Computed values

| Compound | Symmetry | System | Method | Remark | Result |
|---|---|---|---|---|---|
| Be | P63/mmc | (0001) surface, ending in Be over Be | r2SCAN | - | average surface stress (fxx + fyy)/2 (positive in tension) 3.5 N/m |
| LiTaO2 | P63/mmc | (0001) surface, ending in half a plane of Li over O | r2SCAN | The ionisation energy lies outside the usual range, so it may be wrong | calculated band gap energy at the crystal face 0.36 eV |
| α-Al2O3 | - | C-for-Al substitution | PBE0 | the host may rearrange around C_Al(-3) | metastable (2-/3-) CTL above the VBM 6.34 eV |
| rhombohedral TiNb3O6 | R-3 | small electron polaron | r2SCAN | no self-trapped carrier was found | self-trapping energy EST 0.00 eV |
| AlSb0.636As0.364 | F-43m | random substitutional alloy | r²SCAN+rVV10 | - | ΔE_mix 25.0 meV atom⁻¹; regular-solution coefficient of the mixing energy 0.216 eV per shared site; calculated density 4.10 g/cc; V/V_Vegard − 1 -0.2 % |
| trirutile-type Li2GeF6 | - | Mg-for-Li substitution, growth conditions giving the lowest defect formation energy | r²SCAN with HSE06 band edges | further charges may be stable | energy of defect formation with the Fermi level at the gap centre -0.40 eV |
| tetragonal Pr2O2Te | I4/mmm | vacancy on the Pr sublattice | r²SCAN with HSE06 band edges | further charges may be stable; 4f levels left out | (2-/3-) CTL above the VBM 0.57 eV; (2-/3-) CTL below the CBM 1.79 eV |
| Ba2MgGe2O7 | P-421m | (001) surface, ending in 2 Ba over 2 O | r2SCAN | - | Δz of surface Ba (positive away from the slab center) -0.38 Å |
| tetragonal Y2FeGa8(100) slab | P4/mmm | top layer 5 Ga, then Y2FeGa3 | r2SCAN | - | work function 4.4 eV |
| α-Zn2V2O7 | C2/c | Mo on V's site | r²SCAN with HSE06 band edges | further charges may be stable | 0–0 transition energy for hole capture starting from charge state 0 3.13 eV; structural relaxation energy after a defect of charge 0 captures a hole 0.63 eV; avg. phonon energy (h⁺ capture at q = 0) 84 meV; Huang–Rhys factor (lower bound) for hole capture in the 0 charge state 7.6; classical hole capture barrier from the configuration coordinate diagram (initial charge 0) 2.46 eV; luminescence peak if a centre of charge 0 captures a hole radiatively 2.49 eV |
| tetragonal AgIn3P2Se2(114) slab | P-4m2 | top layer AgIn3P2Se2, then AgIn3P2Se2 | r²SCAN+rVV10 | - | average surface stress (fxx + fyy)/2 (positive in tension) 0.5 N/m |
| orthorhombic GaAlO3 | Pna2_1 | vacancy on the Ga sublattice, Wyckoff position 4a (0.18, 0.84, 0.19) | r²SCAN with HSE06 band edges | - | 0–0 transition energy for electron capture starting from charge state -2 2.15 eV; Franck–Condon relaxation energy on electron trapping by the -2 charge state 1.42 eV; average vibrational quantum for electron capture by a centre of charge -2 68 meV; Huang–Rhys factor S (lower bound, electron capture, q = -2) 20.8; classical ΔEb for nonradiative electron capture at charge -2 0.09 eV |